Simulation summary

Task: estimate the PBEsol on HSE06 geometries result for a S substitutional on O complexed with Cu at an interstitial site in alpha-quartz SiO₂ (P3₂21) (charge 0, spin 1/2, about C1 symmetry, nucleus: Cu with 2 O at 2.15 to 2.22 Å, 1 S at 2.22 Å and 1 Si at 2.26 Å, part of the defect and with the most spin) (remark: not checked against measurements; this charge is never the stable one).
Answer: ⁶³Cu quadrupole coupling constant C_Q -16.1 MHz

Task: estimate the DFT-HSE06 result for Cu on Zn's site next to Mg on Zn's site in wurtzite ZnO (P63mc) (charge 0, spin 1/2, about C1 symmetry, nucleus: Cu with 4 O at 1.89 to 2.04 Å, part of the defect and with the most spin) (remark: not checked against measurements).
Answer: ⁶³Cu quadrupole coupling constant C_Q -148 MHz and asymmetry parameter η 0.62

Task: estimate the PBEsol on HSE06 geometries result for a Cu substitutional on Hf in HfSiO₄ (I4₁/amd) (charge +1, spin 2, about C1 symmetry, nucleus: Cu with 5 O at 1.93 to 2.06 Å, part of the defect and with the most spin) (remark: not checked against measurements; a lower, rearranged state exists).
Answer: ⁶³Cu quadrupole coupling constant C_Q 9.58 MHz